DFT results

revPBE gives AgGaO2 [P3m1] a mean Fermi speed of 1.287 10⁵ m/s.
DFT-PBE gives HfN [P63/mmc] (remark: doubtful) a mean Fermi speed of 5.373 10⁵ m/s.